{"compound": "Hf₂ScRh₂In₃", "space_group": "Ama2, no. 40", "method": "DFT-PBEsol", "volume per atom [Å^3/atom]": 19.2}
{"compound": "scheelite-type yttrium orthovanadate", "system": "phosphorus atom occupying an oxygen lattice site, 1 out of 16", "method": "DFT (LDA)", "total magnetic moment per cell [Bohr magnetons]": 1, "maximum atom-resolved spin moment [Bohr magnetons]": 0.655}